Calculations on Ga₂Cs₄Se₅ (space group P1̄, triclinic) (for T = 300 K) with r2SCAN+rVV10 yield a size of cubic forces relative to harmonic forces in per cent for classical thermal motion of 24, a 100 × τ_4ph⁻¹/τ_total⁻¹ for heat-carrying modes of 15 and a percentage contribution of tunneling to thermal conductivity of 37.

With r2SCAN+rVV10, we obtain for PdPb₂Cl₆ (space group P2₁/c, monoclinic) a root-mean-square displacement of chlorine atoms along a at 298 K of 0.135 angstrom, a root-mean-square displacement of chlorine atoms along b at 298 K of 0.152 angstrom and a 298 K rms displacement ⟨u_c²⟩^(1/2) of chlorine atoms of 0.157 angstrom.

With r2SCAN+U, we obtain for Co₃Fe₄P₆O₂₄ (space group P1̄, triclinic) a magnetic moment of 0.00 μB per atom.

With r²SCAN, we obtain for lithium orthotantalate (space group P2/c, monoclinic) (for T = 300 K) a median mean free path of heat-carrying phonons of 27 nm, a median group velocity of heat-carrying phonons of 3.4 km/s and a median lifetime of heat-carrying phonons of 6.9 ps.